DFT results

Compound  Space group  Theory  Theoretical Eg [eV]
Na2H4ScO4Cl  #129  GW (G0W0@r2SCAN)  7.19